Simulation summary

## InAu (space group Cmcm, orthorhombic), (0 0 1) face, 6.4 Å thick film
PBEsol results
surface energy: 0.92 J m⁻²

## Pd3Au4Cu (space group C2/m), (010) surface, 6.0 Å film
HSE06 results
remark: doubtful: it includes the strain energy of another functional's geometry
surface energy: 1.25 J m⁻²

## AuBaO2 (space group C2/m, monoclinic), (1 1 0) face, 14.7 Å thick film
r2SCAN results
surface energy: 1.16 J m⁻²

## Ga6RhSr2 (space group P-3m1, trigonal), (10-10) face, 15.6 Å thick film
r2SCAN results
remark: doubtful: it includes the strain energy of another functional's geometry
surface energy: 0.56 J m⁻²

## SnNiO3 (space group R-3, rhombohedral), (10-11) face, 8.6 Å thick film
rigid-ion Morse (force field) results
surface energy: 1.92 J m⁻²

## CdTe (space group Pnma), (100) surface, 14.1 Å film
Stillinger-Weber (force field) results
surface energy: 0.16 J m⁻²

## PtCoZr4 (space group I422, tetragonal), (1 0 0) face, 6.5 Å thick film
PBEsol results
surface energy: 2.02 J m⁻²

## Ga5Sc4Ca (space group P4/mmm, tetragonal), (1 1 0) face, 9.5 Å thick film
HSE03 results
remark: doubtful: it includes the strain energy of another functional's geometry
surface energy: 1.02 J m⁻²